Computed values

Formula & Case & Theory & Remark & Result \\
\hline
clean silicon (001) surface with a 2×1 reconstruction & reaction PH3(g) → PH2* + H* (dissociative adsorption; PH2 goes to the Si atom and H to the Ga atom) at the two atoms of one dimer (bare Si and bare Ga), slab model with a 2.36 nm² lateral cell & HSE06-D3(BJ)//r2SCAN+rVV10 & not checked against measurements; the adsorbed state is at another site & adsorption energy before reaction (negative if bound) -1.32 eV \\
freestanding (101)-oriented tetragonal Hf₀.₅Zr₀.₅O₂ (P42/nmc) thin film with a thickness of 6 cation layers & indexed on a 3.6 × 3.6 × 5.2 Å cell, Hf and Zr in alternate planes, bare, doped with 2 Y for Hf and 1 O vacancy per 45 Å² cell, dopants in the second cation layer & one-shot HSE06 on r2SCAN+rVV10 orbitals and geometries & not checked against measurements; the k-mesh can miss a band edge & ionization energy of the surface near the dopants 6.76 eV; ionization energy at the surface far from the dopants 7.89 eV; electron affinity χ on the dopant side 1.53 eV; depth of the conduction band minimum below the vacuum level of the far face 2.66 eV; calculated electronic band gap (counting any surface states) 5.23 eV \\
5-layer stack of BN in Ab Ca Ac Ca Ab stacking & atomic planes listed from the bottom, A/B/C for anions and a/b/c for cations & rev-vdW-DF2 with spin-orbit coupling & not checked against measurements & site-averaged electrostatic potential difference φ_2 − φ_1 (layers indexed bottom to top) -105.0 mV; site-averaged electrostatic potential difference φ_3 − φ_2 (layers indexed bottom to top) -0.6 mV; site-averaged electrostatic potential difference φ_4 − φ_3 (layers indexed bottom to top) 0.6 mV; site-averaged electrostatic potential difference φ_5 − φ_4 (layers indexed bottom to top) 105.0 mV \\
bare Ru(0001) versus amorphous TiO2 with 4.1 OH per nm² & initial uptake of tetrakis(dimethylamido)titanium with no inhibitor, precursor at 10 Pa & transition-state theory on r2SCAN+rVV10 (no better than guessing on published processes) & this method missed its lab check on sticking probabilities; first steps on ideal surfaces, not a film's selectivity; one patch of a glass that a learned potential made; this approach missed its lab check on selectivity; uptake on Ru(0001) may be too high; uptake on TiO2 may be too high & log10 of the Ru(0001)/TiO₂ uptake rate ratio at 150 °C 0.0; log10 of the Ru(0001)/TiO₂ uptake rate ratio at 250 °C 0.0; log10 of the Ru(0001)/TiO₂ uptake rate ratio at 350 °C 0.0 \\